Computed values

HfTi3N2 in P4mm, +1.5% uniaxial strain along [001] | PBEsol | DOS within ~0.2 eV of E_F 0.482 states/eV per atom | E(ε) − E(0) 2.074 meV atom⁻¹ | stress along the uniaxial loading direction (positive for tension) 3.377 GPa
hexagonal Ni2Cu2InSn in P-6m2 | rSCAN | DOS within ~0.2 eV of E_F 0.329 states/eV per atom